Simulation summary

HSE predicts that an N vacancy with added F near the interface of Si3N4 on the polar faces of GaN (6.0 Å into the GaN from interface 2, the N face, (000-1), of GaN against Si3N4) (remark: one site in one model; this method missed its lab check) has an isotropic Ga-69 hyperfine coupling of the atom with the most spin (charge state +1) of 1911.4 MHz.
HSE gives an As vacancy near the Al$_2$O$_3$/In$_{0.5}$Ga$_{0.5}$As(001) interface with As termination (IF 1, upper As-terminated (001) In$_{0.5}$Ga$_{0.5}$As face against Al$_2$O$_3$, depth 6.8 Å in In$_{0.5}$Ga$_{0.5}$As, NN: 2 Ga, 2 In) (remark: one site in one model; this method missed its lab check) an isotropic Ga-69 hyperfine coupling of the atom with the most spin (charge state -2) of 812.2 MHz.